At the DFT (PBEsol) level, AlCrF6 (R-3) (remark: doubtful) shows a hole mass (harmonic mean over directions) of 5.995 m_e. According to TASK, Ba4Si3GeN8 (P-4) has a hole mass (harmonic mean over directions) of 0.857 m_e and a median energy of the optical transitions of 8.739 eV.